Calculated properties

substrate-free Hf0.5Zr0.5O2 film 3 cation layers thick, cut parallel to the (110) plane of the tetragonal P42/nmc crystal, indexed with a = 3.6 Å, b = 3.6 Å, c = 5.2 Å, alternating Hf/Zr layers, no adsorbates
functional: r2SCAN on r2SCAN+rVV10 geometries
remark: not checked against measurements; the film left that phase as it relaxed, and what it became depends on the search
surface excess energy per unit area relative to the parent crystal, averaged over both sides: 1.368 J m⁻²
ΔE vs. bulk monoclinic (P21/c): 860.7 meV per cation
magnitude of the vacuum potential step across the slab: 0.01 eV

free-standing (011) slab of polar orthorhombic (Pca21) HfO2 with 8 cation layers, c as the polar axis, biaxial strain of +3%, no adsorbates, positive and negative faces defined by the unrelaxed slab's polarization
functional: PBEsol on r2SCAN+rVV10 geometries
remark: not checked against measurements; the film left that phase as it relaxed, and what it became depends on the search
surface excess energy per unit area, averaged over both sides and referenced to the equally strained crystal: 1.370 J m⁻²
excess energy over the strain-free bulk monoclinic polymorph (P21/c): 545.9 meV per cation
E_vac(P+ face) − E_vac(P− face): 0.00 eV

freestanding ZrO2 thin film with (111) surfaces and 5 cation layers derived from the cubic P-43m structure, 4 H2O(ads) per side per cell, cell area 45 Å²
functional: r2SCAN on r2SCAN+rVV10 geometries
remark: not checked against measurements; the film left that phase as it relaxed, and what it became depends on the search
slab energy in excess of the bulk crystal and free H2O at 0 K, divided by the total area of both surfaces: -0.412 J m⁻²
relative energy ΔE taking the bulk m-phase (P21/c) and isolated H2O at 0 K as zero: -3.7 meV per cation